DFT results

orthorhombic hafnium disilicide (space group Cmcm), unsupported Ø 1.48 nm nanowire with [100] axial orientation, made, 39 atoms/cell, cell formula Hf$_{13}$Si$_{26}$; DFT (r2SCAN) (remark: partly reconstructed from the ideal cut); mean change in bond length after relaxation, relative to the as-cut structure 0.3 %; maximum internuclear distance across the wire 13.9 Å
tetragonal ditungsten nitride (space group I4$_1$/amd), unsupported Ø 0.93 nm nanowire with [100] axial orientation, made, 24 atoms/cell, cell formula W$_{16}$N$_8$; DFT (r2SCAN); mean change in bond length after relaxation, relative to the as-cut structure 0.5 %; maximum internuclear distance across the wire 8.7 Å
TiN (space group Fm-3m), free-standing 1.84 nm diameter [110] nanowire, 84 atoms per repeat, as Ti42N42; DFT (r2SCAN) (remark: magnetic here, unlike the bulk, perhaps spuriously); mean change in bond length after relaxation, relative to the as-cut structure -0.9 %; maximum internuclear distance across the wire 17.8 Å
Mo3Si (space group Pm-3n), free-standing 0.87 nm diameter [110] nanowire, 28 atoms per repeat, as Mo21Si7; DFT (r2SCAN); mean change in bond length after relaxation, relative to the as-cut structure -2.8 %; maximum internuclear distance across the wire 7.9 Å
cubic tantalum carbide (space group Fm$\bar{3}$m), unsupported Ø 1.04 nm nanowire with [110] axial orientation, made, 24 atoms/cell, cell formula Ta$_{12}$C$_{12}$; DFT (r2SCAN); mean change in bond length after relaxation, relative to the as-cut structure -2.0 %; maximum internuclear distance across the wire 9.4 Å
cubic scandium trialuminide (space group Pm$\bar{3}$m), unsupported Ø 2.15 nm nanowire with [111] axial orientation, made, 151 atoms/cell, cell formula Al$_{113}$Sc$_{38}$; DFT (r2SCAN); mean change in bond length after relaxation, relative to the as-cut structure -0.2 %; maximum internuclear distance across the wire 20.7 Å
orthorhombic palladium monosilicide (space group Pnma), unsupported Ø 0.45 nm nanowire with [100] axial orientation, made, 6 atoms/cell, cell formula Pd$_3$Si$_3$; DFT (r2SCAN) (remark: partly reconstructed from the ideal cut); mean change in bond length after relaxation, relative to the as-cut structure -5.3 %; maximum internuclear distance across the wire 3.5 Å